{"compound": "As3Ga6P2Sb", "space_group": "Cm, #8", "system": "+3% strain applied along the [001] axis", "method": "TASK", "absorption edge at α = 10 μm⁻¹ [eV]": 1.848, "R(589 nm) [%]": 37.73, "refractive index at 193 nm": 1.618, "imaginary part of the refractive index at 193 nm": 2.741}
{"compound": "ordered Mg0.25Hg0.75S", "space_group": "R3m, #160", "system": "(11-20) in-plane biaxial strain of +4.5%", "method": "HSE06", "calculated electronic band gap [eV]": 0.7}